Simulation summary

silicon, Ga_{Si}–Au_{Si} center, charge -2, atom: Au with 3 Si at 2.36 Å and 1 Ga at 2.61 Å, part of the defect; r²SCAN ΔSCF (remark: such values missed their lab check, which had only other elements; the reference defect: the ground state's spin is unsure; one k-point can split like atoms by about 0.3 eV; the frozen core may make Au's shifts too large); Au 4f initial-state CLS vs. Au_Si (q = -1) -0.77 eV